Formula, Space group, Method, Remark, Excess enthalpy over a mechanical mixture of I4mm CaFe2SiP and I4mm CaRu2SiP [meV per atom]
Ca1 Fe1 P1 Ru1 Si1, Imm2, mBEEF, doubtful: it includes the strain energy of another functional's geometry, 28.80